First-principles data

Within r2SCAN on HSE06 geometries, a tantalum-on-zirconium substitution neighboring an oxygen self-interstitial in monoclinic ZrO2 (spin-1/2 center with charge 0 and roughly C1 symmetry) (remark: this charge is never the stable one) is found to have a total oxygen spin population of 1.04 electrons, a total tantalum spin population of 0.00 electrons and a total zirconium spin population of -0.04 electrons.